DFT results

amorphous SiO$_2$ with 4.1×10¹⁴ OH/cm², reaction [C2H2N3]* + HfCp(NMe2)3 → NMe2* + [C2H2N3]Hf(C5H5)(NMe2)2 (HfCp(NMe2)3 = (cyclopentadienyl)tris(dimethylamido)hafnium) at a full inhibitor layer of 1,2,4-triazole (bound by triazole + OH* → C2H2N3* + H2O; 3.4 per nm²), 1.45 nm² surface unit cell, gas-phase pressure of 10 Pa by transition-state theory on HSE06-D3(BJ)//r²SCAN+rVV10 (remark: not checked against measurements; a higher saddle may lie on the way; an unconfirmed saddle; one patch of a glass that a learned potential made; the slab has a lower form; with estimated vibrations) => Arrhenius activation energy referenced to the adsorbed state at 250 °C 0.44 eV, log10 of the surface reaction rate constant relative to the adsorbed state, k in s⁻¹, T = 250 °C 6.9, log10 of the probability of reaction per gas-surface collision at 250 °C -4.7